Computed values

[r2SCAN+U] Mg2MnO4 (space group P4122, tetragonal): effective density of valence states at 300 K = 2.3e+20 per cm³, distance to the next valence band of its spin = 0.01 eV, distance to the valence top of the other spin = 0.26 eV